First-principles data

hybrid DFT (HSE06) gives P substituting for N (next to 3 Mg and 3 Ta) in Mg4Ta3MnN8 [R-3m] (1 in 16) (remark: doubtful: it includes the strain energy of another functional's geometry) a substitution energy of 3.6 eV.

DFT (r2SCAN) predicts that an iron atom occupying a germanium lattice site in monoclinic Cu2CdGeSe2Te2 [C2] (1/4 substitution) has a substitution energy of 0.3 eV.

DFT (r2SCAN) gives a sulfur atom occupying an oxygen lattice site (site 1 of 3) in orthorhombic tungsten oxide (WO3) [Pbcm] (1/24 substitution) a substitution energy of 3.8 eV.

DFT (PBEsol) predicts that Bi substituting for Te (site 2 of 3) in Cd5ZnSe3Te3 [P3m1] (1 in 9) has a substitution energy of 1.9 eV.

vdW-DF-cx predicts that a manganese atom occupying a niobium lattice site (site 1 of 3) in tetragonal Nb5Mo intermetallic [P4/mmm] (1/20 substitution) (remark: doubtful: it includes the strain energy of another functional's geometry) has a substitution energy of 0.0 eV.

hybrid DFT (HSE06) gives a zinc atom occupying a lithium lattice site in orthorhombic lithium scandium titanium oxide (LiScTi2O6) [Pmc2_1] (1/4 substitution) (remark: doubtful: it includes the strain energy of another functional's geometry) a substitution energy of 3.2 eV.

DFT (r2SCAN) gives a zinc atom occupying an arsenic lattice site (next to 4 Y and 2 Zr) in orthorhombic yttrium zirconium arsenide (Y3ZrAs4) [Cmmm] (1/16 substitution) a substitution energy of 3.2 eV.

DFT (PBEsol) gives In substituting for Ta in TaCo2Al [Fm-3m] (1 in 8) a substitution energy of 1.0 eV.